DFT-r2SCAN gives the (11-20) HfSiC<sub>2</sub> surface [#160] (film thickness 6.6 Å) a surface energy σ of 1.7 J m-2.

DFT (LDA) predicts that a free-standing 2D crystal of MoSSe [#164] (layer number N = 1) (remark: doubtful) has an electron affinity (EA) of 3.7 eV.

DFT-r2SCAN predicts that a W substitutional on Ta (W<sub>Ta</sub>) in ScTaC<sub>2</sub> [#166] (on 1 of 7 sublattice sites) has a density of states within about 0.4 eV of the Fermi energy of 0.148 states/eV per atom.

PW91 predicts that K<sub>2</sub>Na<sub>2</sub>PCl [#31] has a heat of formation of -0.8 eV per atom.

HSE06@PBE predicts that a free-standing 2D crystal of 2H-MoTe<sub>2</sub> (layer count 3) has a theoretical bandgap of 1.2 eV. In experiments on MoTe2 (P63/mmc), the optical gap is 1.1 eV (monolayer, direct).

HSEsol gives the (11-20) MgZnO<sub>2</sub> surface [#160] (film thickness 6.5 Å) an electron affinity (EA) of 3.3 eV.

DFT (LDA) gives neutral Fe on the Hf site (Fe<sub>Hf</sub>) (13-fold site) in Hf<sub>6</sub>FeGa<sub>2</sub> [#189] (calculated in a cell of 27 atoms) a density of states within about 0.4 eV of the Fermi energy of 0.998 states/eV per atom, a spin polarisation near the Fermi level of -3.94 %, a net spin magnetization integrated over the cell of 1.559 Bohr magnetons and a maximum atom-resolved spin moment of 1.998 Bohr magnetons.

DFT-PBEsol predicts that the (110) surface of InCo [Pm-3m] (8.7 Å film) has a net magnetic moment μ of 0.2 Bohr magnetons per atom.